the gas-phase abstraction SiH2(CH3)2 + OH → SiH2(CH2)(CH3) + H2O | ωB97M-V//ωB97X-D3(BJ) (remark: this method missed its lab check on activation energies) | 298 K activation enthalpy for the doublet channel measured from the separated-reactant asymptote: 3.5 kJ/mol
InGaZnO4 (amorphous, quench rate = 3 K/ps), Zn atom (bonded to 5 O at 1.93 to 2.22 Å), quenched, defect-free, sample ID 3 | HSE06 on r2SCAN geometries (remark: such values missed their lab check; a learned potential made the glass) | ⁶⁷Zn quadrupolar coupling constant C_Q: -26.8 MHz